Computed values

CuRh8 (space group I4/mmm), P = 4 GPa by vdW-DF2 → V/N 14.9 Å^3/atom
Mo2CoSi2 (space group C2/m) by DFT (PBEsol) → V/N 13.0 Å^3/atom